Calculated properties

* IrCo5 [#12]: r2SCAN N(E_F) 0.86 per eV per atom
* RuCoLaGe2 [#119]: r2SCAN N(E_F) 0.57 per eV per atom
* Zr10Si3Sb3 [#189]: r2SCAN N(E_F) 0.55 per eV per atom
* In4Li5 [#164]: r2SCAN N(E_F) 0.15 per eV per atom
* Sn2Au4MgSr [#166]: r2SCAN N(E_F) 0.31 per eV per atom
* Sn2In2Ag7Mg [#139]: r2SCAN N(E_F) 0.34 per eV per atom
* Ta3V4Sn [P4/mmm]: r2SCAN N(E_F) 0.61 per eV per atom
* ordered VW1.5Mo1.5 [#71]: r2SCAN N(E_F) 0.48 per eV per atom
* USb [R-3m]: r2SCAN+rVV10 N(E_F) 0.29 per eV per atom
* V6SnGe [Pm-3]: r2SCAN N(E_F) 1.30 per eV per atom
* Ag3Mg6Sr2 [#189]: r2SCAN N(E_F) 0.55 per eV per atom
* Pd2Y2Ge [#15]: r2SCAN N(E_F) 0.33 per eV per atom
* LaRhCuSi2 [I-4m2]: r2SCAN N(E_F) 0.65 per eV per atom
* MgPdPtCu [F-43m]: r2SCAN N(E_F) 0.19 per eV per atom
* Pd9PtIn2 [P4/mmm]: r2SCAN N(E_F) 1.00 per eV per atom
* Ni2ScB4 [#71]: r2SCAN N(E_F) 0.50 per eV per atom